First-principles data

We ran rev-vdW-DF2 on the transfer of the cyclic ligand from Ru(cyclo[CCHCHCHCHCH])* to the Al-terminated RuAl(100) surface, leaving a bare Ru adatom (remark: this method puts whole depositions too far uphill) and found that its reaction energy with each species adsorbed separately is 0.84 eV.